| formula | symmetry | functional | electronic mean free path ℓ at T = 300 K calculated with r²SCAN [nm] |
|---|---|---|---|
| AsSTh | P4/nmm, #129 | phonons alone in r2SCAN, at 300 K | 5.9 |
| B2Na3Pt7 | R-3m, #166 | phonons alone in r2SCAN, at 300 K | 6.8 |